Simulation summary

1. Al–Si–O glass (36.2 at.% Al, 3.1 at.% Si and 60.6 at.% O): r2SCAN+rVV10 (remark: a learned potential made the glass) harmonic heat capacity (100 K) 0.213 J/(g K), harmonic heat capacity (150 K) 0.387 J/(g K), harmonic heat capacity (200 K) 0.544 J/(g K), harmonic heat capacity (250 K) 0.675 J/(g K), harmonic heat capacity (300 K) 0.779 J/(g K), harmonic heat capacity (400 K) 0.923 J/(g K)